DFT results

Task: estimate the EAM (force field) result for Pd4Au5 intermetallic in Immm (remark: without LO-TO splitting).
Answer: highest phonon wavenumber at q = 0 (without LO–TO splitting) 157 1/cm

Q: What does mTASK give for a (1 0 0)-oriented surface of cadmium tin telluride (CdSn4Te5) in I4 (9.8 Å thin film)?
A: The ionization potential is 3.86 eV.

Q: What does PBEsol give for SnGe3S2Se2 in R3m?
A: The single-crystal elastic constant C44 is 39.88 GPa, the Poisson's ratio (Hill) is 0.240, the longitudinal acoustic velocity (polycrystalline average) is 4.105 km s⁻¹, the shear sound speed (polycrystalline) is 2.400 km s⁻¹ and the Debye temperature from elastic constants is 284.2 K.

Task: estimate the vdW-DF-cx result for a (1 0 0)-oriented surface of Ir5Pt intermetallic in Cmmm (5.8 Å thin film).
Answer: DOS within ~0.2 eV of EF 1.373 states/eV per atom